Computed values

Task: estimate the DD-r²SCANH result for C10H17 [P-1].
Answer: excess of the smallest direct bandgap over the fundamental bandgap at the DD-r2SCANH level 0.05 eV

Task: estimate the DD-r²SCANH with spin-orbit coupling result for Ge1 S4 Tl2 [P-1].
Answer: excess of the smallest direct bandgap over the fundamental bandgap at the DD-r2SCANH level 0.15 eV

Q: What does DD-r²SCANH with spin-orbit coupling give for Cu1 Rb1 S3 Te1 [P2_13]?
A: The excess of the smallest direct bandgap over the fundamental bandgap at the DD-r2SCANH level is 0.06 eV.

Q: What does DD-r²SCANH with spin-orbit coupling give for O6 Te2 Zr1 [Pa-3]?
A: The excess of the smallest direct bandgap over the fundamental bandgap at the DD-r2SCANH level is 0.00 eV.

Task: estimate the DD-r²SCANH with spin-orbit coupling result for Al2GeSe4 [C2].
Answer: excess of the smallest direct bandgap over the fundamental bandgap at the DD-r2SCANH level 0.38 eV

Q: What does DD-r²SCANH with spin-orbit coupling give for Ba2 Hf5 O18 Ra4 Ti1 [C2/m]?
A: The excess of the smallest direct bandgap over the fundamental bandgap at the DD-r2SCANH level is 0.00 eV.

Task: estimate the DD-r²SCANH with spin-orbit coupling result for ThTiO4 [I41/a].
Answer: excess of the smallest direct bandgap over the fundamental bandgap at the DD-r2SCANH level 0.11 eV

Task: estimate the DD-r²SCANH result for Be6Al4Si8C11N4 [P3m1].
Answer: excess of the smallest direct bandgap over the fundamental bandgap at the DD-r2SCANH level 1.32 eV

Q: What does DD-r²SCANH with spin-orbit coupling give for Mo3 O14 V2 [P3]?
A: The excess of the smallest direct bandgap over the fundamental bandgap at the DD-r2SCANH level is 0.25 eV.

Q: What does DD-r²SCANH with spin-orbit coupling give for InGaF6 [R-3]?
A: The excess of the smallest direct bandgap over the fundamental bandgap at the DD-r2SCANH level is 0.07 eV.

Q: What does DD-r²SCANH with spin-orbit coupling give for Be4 Se5 Zn1 [I-4]?
A: The excess of the smallest direct bandgap over the fundamental bandgap at the DD-r2SCANH level is 0.63 eV.

Task: estimate the DD-r²SCANH with spin-orbit coupling result for Pt1 S1 Sn1 [Pca2_1].
Answer: excess of the smallest direct bandgap over the fundamental bandgap at the DD-r2SCANH level 0.19 eV

Task: estimate the DD-r²SCANH with spin-orbit coupling result for As1 Cs1 Ga2 O9 Rb1 Ta1 [P2_12_12_1].
Answer: excess of the smallest direct bandgap over the fundamental bandgap at the DD-r2SCANH level 0.00 eV

Q: What does DD-r²SCANH with spin-orbit coupling give for 3R-CuAlO2?
A: The excess of the smallest direct bandgap over the fundamental bandgap at the DD-r2SCANH level is 0.49 eV.

Q: What does DD-r²SCANH with spin-orbit coupling give for Au1 Cu2 Nb1 Te4 [P-42m]?
A: The excess of the smallest direct bandgap over the fundamental bandgap at the DD-r2SCANH level is 0.65 eV.

Q: What does DD-r²SCANH with spin-orbit coupling give for BeAlAsTe [Pmn21]?
A: The excess of the smallest direct bandgap over the fundamental bandgap at the DD-r2SCANH level is 0.01 eV.

Q: What does DD-r²SCANH with spin-orbit coupling give for Mg2 S1 Se1 [P-4m2]?
A: The excess of the smallest direct bandgap over the fundamental bandgap at the DD-r2SCANH level is 0.00 eV.

Q: What does DD-r²SCANH with spin-orbit coupling give for Al1 Br1 Te1 [Pbca]?
A: The excess of the smallest direct bandgap over the fundamental bandgap at the DD-r2SCANH level is 0.11 eV.

Q: What does DD-r²SCANH give for Al1 Li1 O2 [I-42d]?
A: The excess of the smallest direct bandgap over the fundamental bandgap at the DD-r2SCANH level is 0.18 eV.

Q: What does DD-r²SCANH with spin-orbit coupling give for Cu1 Ga1 O6 Ti2 [C2/m]?
A: The excess of the smallest direct bandgap over the fundamental bandgap at the DD-r2SCANH level is 0.19 eV.

Task: estimate the DD-r²SCANH with spin-orbit coupling result for O4 Se1 Te1 [Pmc2_1].
Answer: excess of the smallest direct bandgap over the fundamental bandgap at the DD-r2SCANH level 0.06 eV

Q: What does DD-r²SCANH with spin-orbit coupling give for GeSiS4 [I-4]?
A: The excess of the smallest direct bandgap over the fundamental bandgap at the DD-r2SCANH level is 0.23 eV.

Task: estimate the DD-r²SCANH with spin-orbit coupling result for Hf1 O3 Sr1 [Pnma].
Answer: excess of the smallest direct bandgap over the fundamental bandgap at the DD-r2SCANH level 0.00 eV

Q: What does DD-r²SCANH with spin-orbit coupling give for Hg1 O2 Zn1 [I-4m2]?
A: The excess of the smallest direct bandgap over the fundamental bandgap at the DD-r2SCANH level is 0.67 eV.